First-principles data

DFT (r2SCAN) predicts that Zr2TiPdSi4 (space group Pm) (+2.4% biaxial strain in the (010) plane) has a longest Zr–neighbour distance in the first coordination sphere of 3.059 Å and a strain along the (010) plane normal of -1.857 %. DFT-LDA gives zirconium titanate (space group Pc, no. 7) (-2.4% (010) biaxial strain) a longest Zr–neighbour distance in the first coordination sphere of 2.166 Å and a strain along the (010) plane normal of 2.785 %. DFT-LDA predicts that ZrHf2CN2 (space group Imm2, no. 44) (-1% (001) biaxial strain) has a longest Zr–neighbour distance in the first coordination sphere of 2.307 Å and a strain along the (001) plane normal of 0.654 %. DFT (PBEsol) gives the zirconium titanium silicide ZrTiSi2 (space group Pmmm, no. 47) (at p = 2 GPa) a longest Zr–neighbour distance in the first coordination sphere of 2.892 Å and a relative change in volume ΔV/V_0 of -1.463 %. rVV10 predicts that ZrPtS4 (space group C2/m) (+0.8% uniaxial strain along [001]) has a longest Zr–neighbour distance in the first coordination sphere of 2.605 Å and an average transverse strain of -0.219 %. DFT (PBEsol) predicts that the zirconium palladium nickel silicide ZrPdNi2Si4 (space group Pm, no. 6) (+4.5% (001) biaxial strain) has a longest Zr–neighbour distance in the first coordination sphere of 3.272 Å and a strain along the (001) plane normal of -7.153 %. DFT-LDA predicts that the hafnium zirconium titanium oxide HfZr2TiO8 (space group Pmm2, no. 25) (at p = 2.5 GPa) has a longest Zr–neighbour distance in the first coordination sphere of 2.405 Å and a relative change in volume ΔV/V_0 of -1.235 %. DFT (PBE) predicts that Zr2NiP (space group P21/m) (+1.6% biaxial strain in the (001) plane) has a longest Zr–neighbour distance in the first coordination sphere of 2.866 Å and a strain along the (001) plane normal of -1.401 %.